{"formula": "Cu₅Ge (copper germanide)", "sg": "R32", "xc": "GGA-PBEsol", "shear modulus [GPa]": 47, "Young's modulus [GPa]": 129}